{"compound": "CrAu₅", "space_group": "#8", "method": "r2SCAN", "net magnetization [Bohr magnetons per atom]": 0.0}
{"compound": "Lu₃Rh₉Sn₃Si₂", "space_group": "#189", "method": "r2SCAN", "density of states at the Fermi energy including spin-orbit interaction [per eV per atom]": 0.20}
{"compound": "gadolinium dioxycarbonate (Gd₂O₂(CO₃))", "space_group": "#63", "method": "r2SCAN", "NN C–O separation [Å]": 1.27, "NN Gd–O separation [Å]": 2.32}
{"compound": "LaNi₂Ag₃", "space_group": "#191", "method": "r2SCAN", "electronic DOS at the Fermi energy [per eV per atom]": 0.34}
{"compound": "BaPtSn₂", "space_group": "#166", "method": "r2SCAN", "ρλ product along the least favorable axis [×10⁻¹⁶ Ω m²]": 40.3}
{"compound": "NbVC", "space_group": "#156", "method": "r2SCAN", "ρλ product along the least favorable axis [×10⁻¹⁶ Ω m²]": 25.6}
{"compound": "CuMgO₂", "space_group": "#141", "method": "r2SCAN", "mean Cu spin moment together with the spin it induces in its surroundings [μ_B]": 0.70}
{"compound": "Ba₂Hf₇O₁₆", "space_group": "#148", "method": "r2SCAN", "15 component of the elastic stiffness tensor in Voigt notation [GPa]": 12.7}